First-principles data

monoclinic La4SnPS2 (P2/m, monoclinic)
functional: r2SCAN+rVV10
DOS at the Fermi level (SOC included): 0.36 per eV per atom